First-principles data

When holes in CuBe2GaTe4 in I-42m is calculated with HSE06+SOC, the thermopower S with 1e+18 carriers/cm³ at 300 K is 367 μV/K, the thermopower S with 1e+19 carriers/cm³ at 300 K is 199 μV/K, the thermopower S with 1e+20 carriers/cm³ at 300 K is 95 μV/K and the thermopower S with 1e+21 carriers/cm³ at 300 K is 30 μV/K. When electrons in alpha-SnS in Pnma is calculated with r²SCAN+SOC (remark: The undoped crystal's own electrons and holes change the coefficient by 10 μV/K or more up to 10¹⁸ per cm³ at 600 K and up to 10¹⁹ at 900 K, and the second set's often at heavier doping and lower temperature too. Those values hang on the gap, and on giving electrons and holes the same relaxation time. r2SCAN usually makes a gap too narrow. HSE06 gives these bands a gap of 0.66 eV), the thermopower S with 1e+18 carriers/cm³ at 300 K is -346 μV/K, the thermopower S with 1e+19 carriers/cm³ at 300 K is -163 μV/K and the thermopower S with 1e+20 carriers/cm³ at 300 K is -48 μV/K. When mobile electrons in Hg2As3Br in C2/c is calculated with r²SCAN+SOC, the thermopower S with 1e+18 carriers/cm³ at 300 K is -468 μV/K, the thermopower S with 1e+19 carriers/cm³ at 300 K is -276 μV/K, the thermopower S with 1e+20 carriers/cm³ at 300 K is -115 μV/K and the thermopower S with 1e+21 carriers/cm³ at 300 K is -31 μV/K. We ran r²SCAN+SOC on holes in YbMg2Bi2 in P-3m1 (remark: The undoped crystal's own electrons and holes change the coefficient by 10 μV/K or more up to 10²¹ per cm³ at 300 K, up to 10²¹ at 600 K and up to 10²¹ at 900 K, and the second set's often at heavier doping and lower temperature too. Those values, of which some even have their sign reversed, hang on the overlap, and on giving electrons and holes the same relaxation time. r2SCAN can close a real gap; The holes are so heavy that they may hop rather than move in bands, which the calculation assumes) and found that its thermopower S with 1e+18 carriers/cm³ at 300 K is -65 μV/K, its thermopower S with 1e+19 carriers/cm³ at 300 K is -65 μV/K, its thermopower S with 1e+20 carriers/cm³ at 300 K is -66 μV/K and its thermopower S with 1e+21 carriers/cm³ at 300 K is -75 μV/K. When mobile electrons in CaZn(AsO4)F in C2/c is calculated with r²SCAN+SOC, the thermopower S with 1e+18 carriers/cm³ at 300 K is -384 μV/K, the thermopower S with 1e+19 carriers/cm³ at 300 K is -195 μV/K and the thermopower S with 1e+20 carriers/cm³ at 300 K is -59 μV/K. We ran r²SCAN+SOC on holes in cubic TlI (remark: The undoped crystal's own electrons and holes change the coefficient by 10 μV/K or more up to 10¹⁸ per cm³ at 900 K, and the second set's often at heavier doping and lower temperature too. Those values hang on the gap, and on giving electrons and holes the same relaxation time. r2SCAN usually makes a gap too narrow. HSE06 gives these bands a gap of 1.26 eV) and found that its thermopower S with 1e+18 carriers/cm³ at 300 K is 654 μV/K, its thermopower S with 1e+19 carriers/cm³ at 300 K is 460 μV/K, its thermopower S with 1e+20 carriers/cm³ at 300 K is 292 μV/K and its thermopower S with 1e+21 carriers/cm³ at 300 K is 148 μV/K. When electrons in BiSe2 in C2/m is calculated with r²SCAN+SOC (remark: The undoped crystal's own electrons and holes change the coefficient by 10 μV/K or more up to 10¹⁸ per cm³ at 600 K and up to 10¹⁹ at 900 K, and the second set's often at heavier doping and lower temperature too. Those values hang on the gap, and on giving electrons and holes the same relaxation time. r2SCAN usually makes a gap too narrow. HSE06 gives these bands a gap of 0.70 eV), the thermopower S with 1e+18 carriers/cm³ at 300 K is -312 μV/K, the thermopower S with 1e+19 carriers/cm³ at 300 K is -148 μV/K, the thermopower S with 1e+20 carriers/cm³ at 300 K is -98 μV/K and the thermopower S with 1e+21 carriers/cm³ at 300 K is -33 μV/K. When electrons in YP7 in P21/c is calculated with r²SCAN+SOC (remark: The undoped crystal's own electrons and holes change the coefficient by 10 μV/K or more up to 10¹⁸ per cm³ at 600 K and up to 10¹⁹ at 900 K, and the second set's often at heavier doping and lower temperature too. Those values hang on the gap, and on giving electrons and holes the same relaxation time. r2SCAN usually makes a gap too narrow. HSE06 gives these bands a gap of 1.14 eV), the thermopower S with 1e+18 carriers/cm³ at 300 K is -564 μV/K, the thermopower S with 1e+19 carriers/cm³ at 300 K is -366 μV/K, the thermopower S with 1e+20 carriers/cm³ at 300 K is -171 μV/K and the thermopower S with 1e+21 carriers/cm³ at 300 K is -40 μV/K. When electrons in WMo3Te2Se6 in P3m1 is calculated with HSE06+SOC, the thermopower S with 1e+18 carriers/cm³ at 300 K is -502 μV/K, the thermopower S with 1e+19 carriers/cm³ at 300 K is -306 μV/K, the thermopower S with 1e+20 carriers/cm³ at 300 K is -130 μV/K and the thermopower S with 1e+21 carriers/cm³ at 300 K is -52 μV/K. When electrons in CaS2O3·6H2O in P-1 is calculated with r²SCAN+SOC, the thermopower S with 1e+18 carriers/cm³ at 300 K is -476 μV/K, the thermopower S with 1e+19 carriers/cm³ at 300 K is -282 μV/K, the thermopower S with 1e+20 carriers/cm³ at 300 K is -121 μV/K and the thermopower S with 1e+21 carriers/cm³ at 300 K is -43 μV/K. When holes in Ba2Sr(AsO4)2 in R-3m is calculated with r²SCAN+SOC, the thermopower S with 1e+18 carriers/cm³ at 300 K is 709 μV/K, the thermopower S with 1e+19 carriers/cm³ at 300 K is 511 μV/K, the thermopower S with 1e+20 carriers/cm³ at 300 K is 316 μV/K and the thermopower S with 1e+21 carriers/cm³ at 300 K is 140 μV/K. When holes in PrBi2O4I in P4/mmm is calculated with r²SCAN+SOC, the thermopower S with 1e+18 carriers/cm³ at 300 K is 621 μV/K, the thermopower S with 1e+19 carriers/cm³ at 300 K is 423 μV/K, the thermopower S with 1e+20 carriers/cm³ at 300 K is 226 μV/K and the thermopower S with 1e+21 carriers/cm³ at 300 K is 60 μV/K. When mobile electrons in CdSiN2 in Pna2_1 is calculated with r²SCAN+SOC, the thermopower S with 1e+18 carriers/cm³ at 300 K is -351 μV/K, the thermopower S with 1e+19 carriers/cm³ at 300 K is -166 μV/K and the thermopower S with 1e+20 carriers/cm³ at 300 K is -48 μV/K. We ran r²SCAN+SOC on electrons in In5As3S3 in Pmm2 (remark: The undoped crystal's own electrons and holes change the coefficient by 10 μV/K or more up to 10¹⁸ per cm³ at 900 K, and the second set's often at heavier doping and lower temperature too. Those values hang on the gap, and on giving electrons and holes the same relaxation time. r2SCAN usually makes a gap too narrow. HSE06 gives these bands a gap of 0.98 eV) and found that its thermopower S with 1e+18 carriers/cm³ at 300 K is -217 μV/K, its thermopower S with 1e+19 carriers/cm³ at 300 K is -75 μV/K and its thermopower S with 1e+20 carriers/cm³ at 300 K is -23 μV/K. When electrons in SrMoO4 in Cmcm is calculated with HSE06+SOC, the thermopower S with 1e+18 carriers/cm³ at 300 K is -547 μV/K, the thermopower S with 1e+19 carriers/cm³ at 300 K is -350 μV/K, the thermopower S with 1e+20 carriers/cm³ at 300 K is -166 μV/K and the thermopower S with 1e+21 carriers/cm³ at 300 K is -48 μV/K. When holes in TlCu3Se2 in C2/m is calculated with HSE06+SOC, the thermopower S with 1e+18 carriers/cm³ at 300 K is 517 μV/K, the thermopower S with 1e+19 carriers/cm³ at 300 K is 322 μV/K, the thermopower S with 1e+20 carriers/cm³ at 300 K is 143 μV/K and the thermopower S with 1e+21 carriers/cm³ at 300 K is 28 μV/K.